DFT results

formula  symmetry  method  energy gap at the r²SCANh level [eV]
Ca<sub>4</sub>ZnFe<sub>3</sub>Si<sub>8</sub>O<sub>24</sub>  P2  r2SCANh  2.65